TiNi4 (I4/m) by MACE-MPA-0 (machine-learned potential) → frequency of the lowest Γ-point optical mode (negative values denote imaginary frequencies) 149.6 cm-1